Calculated properties

ZrS2 (space group C2/m), neutral S vacancy (site 2 of 3), 36-atom cell, S-rich; SevenNet-0 (machine-learned potential); formation energy E_f: 1.82 eV
Pt₅Cu₇ (space group C2/m, no. 12), neutral Pt vacancy (site 2 of 3), 36-atom cell, Pt-rich; MACE-MPA-0 (machine-learned potential); formation energy E_f: 1.42 eV